Q: What does DFT-HSE06 give for V_O near the SiO2/4H-SiC(11-20) interface (distance to interface 2 = 1.7 Å, in a-SiO2, Si coordination number 2) (remark: one site in one model; a metastable level; the defect moves or rebonds away from this site; this method missed its lab check)?
A: The +2/+1 trap level above the valence band edge of 4H-SiC is 1.14 eV, the (+2/+1) level below E_C of 4H-SiC is 1.99 eV, the +2/+1 CTL referenced to the VBM of amorphous SiO2 is 3.29 eV, the (+2/+1) charge transition level below the CBM of amorphous SiO2 is 4.19 eV, the +1/0 trap level above the valence band edge of 4H-SiC is 1.04 eV and the (+1/0) level below E_C of 4H-SiC is 2.09 eV.